Computed values

Within r2SCAN meta-GGA, Hf on the Ti site (site 6 of 6) in trigonal Ti<sub>2</sub>CN (P3m1) (1 of 24 replaced) is found to have a density of states N(E) averaged over approximately E<sub>F</sub> ± 0.4 eV of 0.304 states/eV per atom.
triclinic Sc<sub>6</sub>As<sub>3</sub>PS<sub>2</sub> (P-1) was studied in mBEEF, where its density of states N(E) averaged over approximately E<sub>F</sub> ± 0.4 eV equals 0.298 states/eV per atom.
A neutral Fe-on-Ge antisite in tetragonal La<sub>2</sub>Fe<sub>2</sub>GeSi (P4mm) (supercell size: 24 atoms) was studied in SOGGA (remark: doubtful: the result may owe much to the strain of another method's geometry), where its density of states N(E) averaged over approximately E<sub>F</sub> ± 0.4 eV equals 1.229 states/eV per atom, its spin polarization near the Fermi level equals -30.52 %, its total magnetization of the cell equals 10.83 μ_B and its largest atomic spin magnetic moment equals 2.360 μ_B.
Pb on the Ag site (next to 6 Ag, 2 Ba and 4 Zn) in monoclinic BaAg<sub>7</sub>Zn<sub>5</sub> (Cm) (1 of 14 replaced) was studied in r2SCAN meta-GGA, where its density of states N(E) averaged over approximately E<sub>F</sub> ± 0.4 eV equals 0.329 states/eV per atom.
Within GGA-PBEsol, orthorhombic TaTi<sub>3</sub>Si<sub>2</sub>Ge<sub>2</sub> (Pmm2) is found to have a density of states N(E) averaged over approximately E<sub>F</sub> ± 0.4 eV of 0.579 states/eV per atom.
Ag on the Ni site in L10 NiPt (dopant: Ag, 6.25%) was studied in GGA-PBEsol, where its density of states N(E) averaged over approximately E<sub>F</sub> ± 0.4 eV equals 1.474 states/eV per atom, its spin polarization near the Fermi level equals -33.23 %, its total magnetization of the cell equals 15.59 μ_B and its largest atomic spin magnetic moment equals 0.754 μ_B.
Within HSEsol, Sb substituting for Nb in C15 NbCo2 (Fd-3m) (1 in 8) is found to have a density of states N(E) averaged over approximately E<sub>F</sub> ± 0.4 eV of 0.787 states/eV per atom.
hexagonal HfSe (P6<sub>3</sub>/mmc) was studied in MS-PBEl, where its density of states N(E) averaged over approximately E<sub>F</sub> ± 0.4 eV equals 0.343 states/eV per atom.
Within optB88-vdW, a neutral S vacancy (next to 2 Mo and 1 Ti) in Ti2WMoS8 (Pmm2) (24-atom cell) is found to have a density of states N(E) averaged over approximately E<sub>F</sub> ± 0.4 eV of 0.472 states/eV per atom.
orthorhombic Sc<sub>5</sub>HfZn<sub>6</sub> (Cmmm) was studied in r2SCAN meta-GGA, where its density of states N(E) averaged over approximately E<sub>F</sub> ± 0.4 eV equals 0.739 states/eV per atom.
Within HSE06+D3(BJ), a neutral tellurium vacancy defect (v(Te)) (site 3 of 4) in Hf3SSeTe4 (No. 156) (36-atom simulation cell) is found to have a density of states N(E) averaged over approximately E<sub>F</sub> ± 0.4 eV of 0.183 states/eV per atom.
A neutral Ga vacancy (next to 4 Au and 6 Cu) in Au3Cu7Ga4 (P-1) (28-atom cell) was studied in MS-B86bl, where its density of states N(E) averaged over approximately E<sub>F</sub> ± 0.4 eV equals 0.311 states/eV per atom.
Within SG4, monoclinic Cd<sub>4</sub>SnSe<sub>2</sub>Te<sub>3</sub> (C2) is found to have a density of states N(E) averaged over approximately E<sub>F</sub> ± 0.4 eV of 0.197 states/eV per atom.
monoclinic PtCoNi<sub>2</sub>B<sub>4</sub> (Pm) was studied in DFT-LDA, where its density of states N(E) averaged over approximately E<sub>F</sub> ± 0.4 eV equals 0.463 states/eV per atom.
tetragonal Cu<sub>2</sub>VS<sub>4</sub> (P-42m) was studied in r2SCAN meta-GGA, where its density of states N(E) averaged over approximately E<sub>F</sub> ± 0.4 eV equals 0.622 states/eV per atom.
Within r2SCAN+SOC, hexagonal Au<sub>2</sub>Zn<sub>3</sub>Sn<sub>2</sub> (P6<sub>3</sub>/mmc) is found to have a density of states N(E) averaged over approximately E<sub>F</sub> ± 0.4 eV of 0.310 states/eV per atom.